formula; symmetry; case; functional; remark; result
NiTa2O6; P42/mnm; (001) surface, 9.0 Å film; HSEsol; -; max. atomic spin moment ms 1.742 μ_B
VCr3Mo2Ge2; C2; -; hybrid DFT (HSE06); -; calculated E_gap 0.00 eV
CaScPt2Al (100); I-4m2; 6.2 Å thick film; rev-vdW-DF2; doubtful: it includes the strain energy of another functional's geometry; surface energy per unit area 1.33 J/m2
MoRuIrO6; P3m1; -; DFT (PBEsol); -; ΔEf -1.03 eV per atom